DFT results

formula & space group & system & theory & remark & result \\
\hline
AgHg2InSe4 & Cm & electrons & HSE06+SOC & - & Seebeck coefficient at 600 K (doping 1e+18 per cm³) -172 μV/K; Seebeck coefficient at 600 K (doping 1e+19 per cm³) -94 μV/K \\
RbSF5 & Pnma & - & DFT-r2SCAN & without LO-TO splitting & highest zone-center phonon 783 cm⁻¹ \\